Computed values

Task: estimate the r²SCAN+rVV10 result for non-polar orthorhombic (Pbcn) HfO2 with Gd on 12.5% of the cation sites and F on 6.25% of the anion sites (stress-free, one quasi-random Hf28Gd4O60F4 cell).
Answer: mean Bader charge on Gd atoms 2.25 e, mean Bader charge on Hf atoms 2.73 e, mean Bader charge on O atoms -1.37 e and mean Bader charge on F atoms -0.82 e

Task: estimate the r²SCAN+rVV10 result for Gd-substituted Pbca HfO₂ (antipolar orthorhombic), Gd/(all cations) = 6.25%, compensating O vacancy site fraction = 1.56% (clamped to the polar phase's (111) plane at +2% biaxial strain, in its own lowest orientation, one quasi-random Hf30Gd2O63 cell).
Answer: mean Bader charge on Gd atoms 2.22 e, mean Bader charge on Hf atoms 2.73 e and mean Bader charge on O atoms -1.37 e